Within LAK on r2SCAN geometries, an O atom (bonded to 3 Ga; 2.56 Å from the defect) at interstitial H (charge +1; as a hydroxyl; nearest metals Ga at 2.3 Å, Ga at 2.3 Å, Zn at 2.4 Å, Ga at 2.7 Å and Zn at 3.0 Å) in non-crystalline Ga-Zn oxide of metal composition Ga:Zn = 1:1 (remark: such values missed their lab check; a learned potential made the glass; includes a lasting rearrangement of the glass) is found to have a C_Q(¹⁷O) of 4.25 MHz.

Within LAK on r2SCAN geometries, an O atom (bonded to 3 In and 1 Zn; 3.78 Å from the defect) at an O vacancy holding two H (charge +2; as one H on metal and a hydroxyl; the missing O was bonded to 4 In; nearest metals In at 2.1 Å, In at 2.3 Å, In at 2.3 Å, In at 2.7 Å and Zn at 3.7 Å) in amorphous In-Zn oxide (In:Zn = 2:1) (remark: such values missed their lab check; a learned potential made the glass) is found to have a C_Q(¹⁷O) of 1.98 MHz.

An O atom (bonded to 3 Ga and 1 Zn at 1.85 to 2.40 Å) in non-crystalline Ga-Zn oxide of metal composition Ga:Zn = 5:1 (no defects, quench #3) was studied in HSE06 on r2SCAN geometries (remark: such values missed their lab check; a learned potential made the glass), where its C_Q(¹⁷O) equals 3.80 MHz.

An O atom (bonded to 1 In, 1 Ga and 1 Zn; 2.70 Å from the defect) at an O vacancy holding one H (charge +1; as H on metal; the missing O was bonded to 4 Zn; nearest metals Zn at 1.9 Å, Zn at 1.9 Å, Zn at 1.9 Å, Zn at 2.2 Å and Ga at 3.4 Å) in amorphous oxide with a metal composition of In:Ga:Zn = 5:1:6 was studied in DFT (r2SCAN) (remark: such values missed their lab check; a learned potential made the glass), where its C_Q(¹⁷O) equals 4.00 MHz and its EFG tensor asymmetry equals 0.37.

An O atom (bonded to 3 In; 3.06 Å from the defect) at an O vacancy with one H 2.4 Å away (charge -1; as H on metal; the missing O was bonded to 1 In and 3 Zn; the metals nearest to the vacant site are In at 1.7 Å, Zn at 1.8 Å, Zn at 2.0 Å, Zn at 2.3 Å and In at 3.3 Å) in non-crystalline In-Zn oxide of metal composition In:Zn = 1:3 was studied in HSE06 on r2SCAN geometries (remark: such values missed their lab check; a learned potential made the glass; it may ionize in a larger cell; metals trap two of the electrons, and in HSE06 such forms are almost never as stable as charge +1), where its C_Q(¹⁷O) equals 5.01 MHz.

An O atom (bonded to 3 In and 1 Zn; 2.81 Å from the defect) at an O vacancy holding two H (charge +2; as one H on metal and a hydroxyl; the missing O was bonded to 3 In and 1 Ga; nearest metals Ga at 1.8 Å, In at 2.2 Å, In at 2.5 Å, In at 2.8 Å and In at 3.6 Å) in amorphous oxide with a metal composition of In:Ga:Zn = 10:1:1 was studied in DFT (r2SCAN) (remark: such values missed their lab check; a learned potential made the glass; includes a lasting rearrangement of the glass; the sign means little, as η is near 1), where its C_Q(¹⁷O) equals 1.08 MHz and its EFG tensor asymmetry equals 0.97.

An O atom (of a hydroxyl; neighbours Ga at 1.96 Å (which has 4 O), In at 2.17 Å (6 O); H at 0.973 Å; 0.97 Å from the defect) at interstitial H (charge -1; as a hydroxyl; nearest metals Ga at 2.5 Å, In at 2.6 Å, Zn at 2.6 Å, Zn at 3.0 Å and In at 3.1 Å) in amorphous In-Ga-Zn oxide (In:Ga:Zn = 3:2:1) was studied in DFT (r2SCAN) (remark: such values missed their lab check; a learned potential made the glass; it may ionize in a larger cell; metals trap two of the electrons, and in HSE06 such forms are almost never as stable as charge +1; includes a lasting rearrangement of the glass), where its C_Q(¹⁷O) equals -6.24 MHz and its EFG tensor asymmetry equals 0.62.

An O atom (bonded to 2 Ga and 1 Zn; 2.81 Å from the defect) at an O vacancy holding one H (charge +1; as H on metal; the missing O was bonded to 2 Ga and 1 Zn; nearest metals Ga at 1.9 Å, Zn at 2.0 Å, Ga at 2.5 Å, Ga at 2.5 Å and Zn at 3.5 Å) in non-crystalline Ga-Zn oxide of metal composition Ga:Zn = 2:1 was studied in LAK on r2SCAN geometries (remark: such values missed their lab check; a learned potential made the glass; includes a lasting rearrangement of the glass), where its C_Q(¹⁷O) equals 4.70 MHz.

Within DFT (r2SCAN), an O atom (bonded to 3 In and 1 Ga; 3.95 Å from the defect) at interstitial H (charge -1; as a hydroxyl; nearest metals In at 2.6 Å, In at 2.6 Å, In at 2.7 Å, Ga at 3.1 Å and In at 3.1 Å) in amorphous oxide with a metal composition of In:Ga:Zn = 4:1:1 (remark: such values missed their lab check; a learned potential made the glass; metals trap two of the electrons, and in HSE06 such forms are almost never as stable as charge +1; includes a lasting rearrangement of the glass) is found to have a C_Q(¹⁷O) of -3.07 MHz and an EFG tensor asymmetry of 0.51.

An O atom (bonded to 3 In and 1 Zn; 3.00 Å from the defect) at an O vacancy (charge +2; the missing O was bonded to 4 Zn; nearest metals Zn at 1.9 Å, Zn at 2.2 Å, Zn at 2.4 Å, Zn at 2.7 Å and Zn at 2.9 Å) in amorphous oxide with a metal composition of In:Ga:Zn = 1:1:2 was studied in HSE06 on r2SCAN geometries (remark: such values missed their lab check; a learned potential made the glass), where its C_Q(¹⁷O) equals 0.96 MHz.

Within HSE06 on r2SCAN geometries, an O atom (bonded to 1 In and 2 Ga; 3.78 Å from the defect) at interstitial H (charge -1; as a hydroxyl; nearest metals Zn at 2.3 Å, Zn at 2.4 Å, Ga at 2.6 Å, In at 2.6 Å and In at 3.0 Å) in amorphous oxide with a metal composition of In:Ga:Zn = 1:3:2 (remark: such values missed their lab check; a learned potential made the glass; metals trap two of the electrons, and in HSE06 such forms are almost never as stable as charge +1) is found to have a C_Q(¹⁷O) of 5.29 MHz.

An O atom (bonded to 2 In and 2 Zn; 3.40 Å from the defect) at an O vacancy holding two H (charge +2; as one H on metal and a hydroxyl; the missing O was bonded to 1 In, 1 Ga and 2 Zn; nearest metals Ga at 1.9 Å, Zn at 2.0 Å, In at 2.6 Å, Ga at 3.3 Å and Zn at 3.5 Å) in amorphous In-Ga-Zn oxide (In:Ga:Zn = 1:1:4) was studied in HSE06 on r2SCAN geometries (remark: such values missed their lab check; a learned potential made the glass; the structure isn't a minimum in HSE06), where its C_Q(¹⁷O) equals 3.11 MHz.

An O atom (bonded to 3 In and 1 Zn at 1.97 to 2.22 Å) in amorphous In-Zn oxide (In:Zn = 5:1) (defect-free, quenched sample 7) was studied in DFT (r2SCAN) (remark: such values missed their lab check; a learned potential made the glass), where its C_Q(¹⁷O) equals -1.64 MHz and its EFG tensor asymmetry equals 0.33.

An O atom (bonded to 3 In at 2.06 to 2.12 Å) in non-crystalline In-Ga oxide of metal composition In:Ga = 1:1 (no defects, quench #5) was studied in DFT (r2SCAN) (remark: such values missed their lab check; a learned potential made the glass), where its C_Q(¹⁷O) equals 5.51 MHz and its EFG tensor asymmetry equals 0.29.

Within DFT (r2SCAN), an O atom (bonded to 3 In and 1 Zn at 1.98 to 2.30 Å) in non-crystalline In-Zn oxide of metal composition In:Zn = 1:5 (no defects, quench #4) (remark: such values missed their lab check; a learned potential made the glass) is found to have a C_Q(¹⁷O) of 3.32 MHz and an EFG tensor asymmetry of 0.21.

Within HSE06 on r2SCAN geometries, an O atom (bonded to 2 In and 2 Zn at 1.97 to 2.25 Å) (the lower in coupling of 2 such) in non-crystalline In-Zn oxide of metal composition In:Zn = 1:2 (no defects, quench #4) (remark: such values missed their lab check; a learned potential made the glass) is found to have a C_Q(¹⁷O) of -3.49 MHz.

Within HSE06 on r2SCAN geometries, an O atom (bonded to 3 Ga at 1.82 to 1.98 Å) (the higher in coupling of 2 such) in amorphous Ga2O3 (defect-free, quenched sample 5) (remark: such values missed their lab check; a learned potential made the glass; the sign means little, as η is near 1) is found to have a C_Q(¹⁷O) of 5.34 MHz.

Within HSE06 on r2SCAN geometries, an O atom (bonded to 1 In and 2 Ga at 1.79 to 2.12 Å) in amorphous In-Ga oxide (In:Ga = 1:2) (defect-free, quenched sample 7) (remark: such values missed their lab check; a learned potential made the glass) is found to have a C_Q(¹⁷O) of 5.23 MHz.

An O atom (bonded to 3 Zn; 2.77 Å from the defect) at interstitial H (charge -1; as a hydroxyl; nearest metals Zn at 2.5 Å, Zn at 2.5 Å, Zn at 3.3 Å, Zn at 3.4 Å and Zn at 3.6 Å) in non-crystalline Ga-Zn oxide of metal composition Ga:Zn = 1:5 was studied in LAK on r2SCAN geometries (remark: such values missed their lab check; a learned potential made the glass; it may ionize in a larger cell; metals trap two of the electrons, and in HSE06 such forms are almost never as stable as charge +1), where its C_Q(¹⁷O) equals 3.76 MHz.

Within DFT (r2SCAN), an O atom (bonded to 1 In and 2 Ga; 3.62 Å from the defect) at interstitial H (charge +1; as a hydroxyl; nearest metals Ga at 2.4 Å, Ga at 2.6 Å, In at 2.6 Å, Zn at 2.8 Å and In at 3.3 Å) in amorphous oxide with a metal composition of In:Ga:Zn = 1:4:1 (remark: such values missed their lab check; a learned potential made the glass; includes a lasting rearrangement of the glass) is found to have a C_Q(¹⁷O) of 5.26 MHz and an EFG tensor asymmetry of 0.34.

Within LAK on r2SCAN geometries, an O atom (bonded to 2 In and 2 Ga; 3.84 Å from the defect) at interstitial H (charge -1; as a hydroxyl; nearest metals In at 2.6 Å, Ga at 2.8 Å, In at 2.9 Å, Ga at 3.0 Å and In at 3.1 Å) in amorphous In-Ga-Zn oxide (In:Ga:Zn = 2:3:1) (remark: such values missed their lab check; a learned potential made the glass; metals trap two of the electrons, and in HSE06 such forms are almost never as stable as charge +1; includes a lasting rearrangement of the glass) is found to have a C_Q(¹⁷O) of 2.99 MHz.

Within DFT (r2SCAN), an O atom (bonded to 1 In, 1 Ga and 1 Zn; 2.67 Å from the defect) at an O vacancy holding two H (charge +2; as one H on metal and a hydroxyl; the missing O was bonded to 2 Ga and 1 Zn; nearest metals Ga at 1.7 Å, Zn at 2.1 Å, Ga at 2.9 Å, Ga at 3.1 Å and Zn at 3.3 Å) in amorphous oxide with a metal composition of In:Ga:Zn = 1:2:1 (remark: such values missed their lab check; a learned potential made the glass; includes a lasting rearrangement of the glass) is found to have a C_Q(¹⁷O) of 5.65 MHz and an EFG tensor asymmetry of 0.31.

An O atom (bonded to 2 In, 1 Ga and 1 Zn at 1.84 to 2.30 Å) in amorphous In-Ga-Zn oxide (In:Ga:Zn = 2:1:3) (defect-free, quenched sample 7) was studied in HSE06 on r2SCAN geometries (remark: such values missed their lab check; a learned potential made the glass), where its C_Q(¹⁷O) equals 2.27 MHz.

Within DFT (r2SCAN), an O atom (bonded to 1 Ga and 2 Zn; 3.08 Å from the defect) at an O vacancy holding one H (charge +1; as H on metal; the missing O was bonded to 1 Ga and 3 Zn; nearest metals Zn at 1.8 Å, Zn at 1.8 Å, Zn at 2.7 Å, Zn at 2.9 Å and Ga at 2.9 Å) in amorphous In-Ga-Zn oxide (In:Ga:Zn = 1:3:6) (remark: such values missed their lab check; a learned potential made the glass; includes a lasting rearrangement of the glass) is found to have a C_Q(¹⁷O) of 5.20 MHz and an EFG tensor asymmetry of 0.59.